DFT results

| Crystal | Space group | Theory | Compression modulus [GPa] |
|---|---|---|---|
| HfRuCoAl | F-43m | DFT-PBEsol | 205 |
| SnRuGe | F4̄3m | AM05 | 132 |
| Ru2CoCu | R-3m | PET-OMat-S (machine-learned potential) | 206 |
| Ba₂As₂O₇ | Imma | SevenNet-l3i5 (machine-learned potential) | 123 |